Calculated properties

crystal & symmetry & case & method & result \\
\hline
LiSrH2I & I4mm & - & DFT-r2SCAN & volume per atom 21.8 Å^3/atom \\
HfPbCl$_{6}$ & P$\bar{3}$1c & - & r²SCAN+rVV10 & ρ 4.46 g/cm^3; energy above the convex hull of competing phases 17 meV/atom; cohesive energy 4.09 eV per atom \\
Pt$_{2}$MgSc & Fm$\bar{3}$m & wavelength: 633, thickness: 10 & DFT-PBEsol & b* 21; CIELAB chroma 24; α$_{sol}$ (flat surface) 28 %; T$_{vis}$ (daylight, 10 nm thick film) 55 %; hyperbolic bandwidth 0.00 eV; difference in %R between polarizations (λ = 633 nm) 0 points \\
potassium hexafluoroarsenate (KAsF$_{6}$) & R$\bar{3}$ & - & a learned potential, harmonic, on a structure that the potential relaxed and DFT didn't & frequency of the softest zone-centre optic mode with a machine-learning interatomic potential (negative when imaginary) 2 1/cm; MLIP highest zone-center phonon frequency without the non-analytical correction 763 1/cm; minimum phonon frequency over cell-doubling q-points with a machine-learned interatomic potential (negative values denote imaginary frequencies) -5 1/cm; MLIP maximum phonon frequency 781 1/cm \\
CuSrP & P4/nmm & - & DFT-r2SCAN & net spin moment 0.00 Bohr magnetons per atom \\
InCaF$_{3}$ & R3m & - & DFT-r2SCAN & largest squared coupling factor of the longitudinal thickness mode 23.7 %; piezoelectric charge coefficient d$_{33}$ along the direction of its maximum 55.9 pC/N; highest longitudinal piezoelectric stress constant 0.96 C/m2; largest transverse piezoelectric stress coefficient e$_{31}$,f of a film clamped in plane 1.09 C/m2; highest longitudinal piezoelectric g constant 365.5 mV m/N; maximum energy harvesting figure of merit e$_{31}$,f²/ε 9.7 GPa \\
Zn$_{2}$NiLi$_{6}$Si$_{3}$ & Cc & - & DFT-r2SCAN & ρ 3.44 g/cm^3; energy above the convex hull of competing phases 22 meV/atom; cohesive energy 2.91 eV per atom; N(E$_{F}$) 0.24 per eV per atom \\
Zr$_{4}$CON$_{2}$ & I4/mmm & - & DFT-r2SCAN & net spin moment 0.00 Bohr magnetons per atom \\